DFT results

* C₅H₅FIN (P2₁/m), 4.5 GPa: PET-OMAD-S+D3(BJ) (machine-learned potential) volume per atom 10.0 Å^3/atom